Simulation summary

Q: What does BLYP give for a neutral O interstitial defect (Oᵢ) in Zr₄RhGa [I422, tetragonal] (24-atom supercell)?
A: The electronic density of states near the Fermi level (within about 0.4 eV) is 1.049 states/eV per atom.

Task: estimate the r2SCAN+D3(BJ)-ATM+SOC result for Ta₅W₃ [Im3̄m, cubic].
Answer: electronic density of states near the Fermi level (within about 0.4 eV) 0.914 states/eV per atom

Q: What does vdW-DF2 give for the (100) surface plane of SrInN [P4/nmm, tetragonal] (7.7 Å thin film)?
A: The CBM depth below vacuum is 2.81 eV.

Task: estimate the HSE06 result for the (110) surface plane of francium astatide (FrAt) [Pm3̄m, cubic] (6.6 Å thin film).
Answer: computed VBM–CBM gap 3.46 eV

Task: estimate the r²SCAN result for Zn substituting for Cu in Rb2CuTaSe4 [P-1] (1 in 4).
Answer: computed widest DOS gap near the Fermi level EF 1.909 eV and computed HOMO-LUMO gap 0.052 eV

Task: estimate the LDA result for Li₂TlCl₃ [Immm, orthorhombic].
Answer: me* 0.56 m_0

Task: estimate the M06-SX result for Cl replacing O (ClO) (site 1 of 2) in ferroelectric cesium dihydrogen arsenate (1 in every 16 substituted) (remark: doubtful).
Answer: computed widest DOS gap near the Fermi level EF 2.168 eV

Q: What does r²SCAN give for C replacing N (CN) (site 3 of 3) in ordered Sc₀.₆Al₀.₄N [R3̄m, rhombohedral] (1 in every 20 substituted)?
A: The a-axis lattice constant is 3.082 Å, the cell parameter along the c axis is 37.36 Å, the doped-site bond distance d_avg, averaged over the 6 nearest neighbours is 2.168 Å and the ΔV_atom/V_atom is 0.696 %.

Task: estimate the HSE06 result for a neutral Se monovacancy (VSe) (next to 1 As) in a sheet of AsSe₂ (supercell of 30 atoms, under selenium-rich conditions) (remark: doubtful: it includes the strain energy of another functional's geometry).
Answer: formation energy E_f 0.72 eV

Q: What does PBEsol+DMFT give for Sr₂NiCuP₂ [P6̄m2, hexagonal]?
A: The largest persistent d-electron local moment in the paramagnet is 0.172 μ_B, the max. d-shell μ_inst is 0.956 μ_B and the m*/m_band is 1.387.

Q: What does LDA give for a neutral S-on-Se antisite (next to 4 Zn) in Cd2Zn3S2Se3 [Cm] (30-atom cell, from the pure elements) (remark: doubtful: it includes the strain energy of another functional's geometry)?
A: The formation energy E_f is -0.29 eV.

Task: estimate the HISS result for the (100) surface plane of AuIn₈ [I4/mmm, tetragonal] (19.6 Å thin film).
Answer: computed VBM–CBM gap 0.00 eV